DFT results

With PBEsol, we obtain for HfTi2N3 (I4/mmm, tetragonal) a lattice constant a of 3.058 Å, a c lattice constant of 12.98 Å, a crystallographic density D_x of 8.649 g/cm3, an average nearest-neighbor distance of 2.089 Å and a smallest interatomic separation of 2.053 Å.

Calculations on a Mn substitutional in Fe (I4/mmm, tetragonal) (site fraction 1/32) with PBE yield a lattice constant a of 2.425 Å, a c lattice constant of 3.663 Å, an average nearest-neighbor distance at the 12-coordinate dopant site of 2.486 Å and a lattice volume change on a per-atom basis of -0.020 %.